First-principles data

PBEsol (partly with r2SCAN force constants) + T-matrix and Boltzmann transport predicts that B on In's site in bixbyite In2O3 in Ia-3 (C2-symmetric In site, charge +2, B relaxed off the site, no free-carrier scattering) (remark: the same calculation in r2SCAN missed its lab check on dopants that give free carriers; the defect's scattering is probably a little low) has a concentration of defects at which the phonon thermal conductivity at 300 K falls by 10% of 2.2e+19 per cm³ and a concentration of defects at which the phonon thermal conductivity at 300 K falls by 50% of 4.1e+20 per cm³.